First-principles data

[PBE0] monoclinic BaSc2F8 [C2, #5]: magnetic moment = 0.00 μB/atom
[r2SCAN] orthorhombic Na3RhH4 [Immm, #71]: magnetic moment = 0.00 μB/atom